cubic SrTiO₃, Cd_Ti
functional: DFT (r2SCAN)
remark: this charge state isn't settled
shortest Cd–O bond length, q = +1: 2.06 Å
magnitude of the Cd displacement from its lattice site for defect charge +1: 0.13 Å